DFT results

| crystal | space group | theory | result |
|---|---|---|---|
| monoclinic CoZnCuF<sub>6</sub> | No. 15 | DFT-HSE06 | maximum absolute site-projected moment within Co spheres 2.63 μB; maximum absolute site-projected moment within Cu spheres 0.84 μB |
| Ni5(SeO3)4Cl2 | P-1 | DFT-HSE06 | maximum absolute site-projected moment within Ni spheres 1.71 μB |
| LiSr2PtO6 | P21/c | DFT-HSE06 | maximum absolute site-projected moment within Pt spheres 0.91 μB; maximum absolute site-projected moment within O spheres 0.25 μB |
| rhombohedral SnMn<sub>2</sub>PbO<sub>6</sub> | No. 146 | DFT-HSE06 | maximum absolute site-projected moment within Mn spheres 4.14 μB |